| crystal | system | theory | remark | Bader charge on Hf in the ground state [e] | Bader charge of Hf with the core hole (hole charge included) [e] |
|---|---|---|---|---|---|
| fluorinated monoclinic HfO2(-111), with 18.3 F per nm² | surface Hf atom (bonded to 3 O and 4 F, and to F of the adsorbate; 2.2 Å below the adsorbate-free surface's top heavy atom) beside intact adsorbed WF6, coverage 0.76 per nm² | r²SCAN on r²SCAN+rVV10 geometries | the surface is metastable, as it has a lower form; a bond of the surface opens | 2.72 | 2.92 |